DFT results

Compound & Functional & Remark & Gibbs free energy change of the reaction at 700 K and 1 bar [kJ mol⁻¹] \\
\hline
gas-phase reaction LaCp2(tBu) → LaCp2 + tBu & ωB97M-V//PBE0-D3(BJ) & not checked against measurements & 85 \\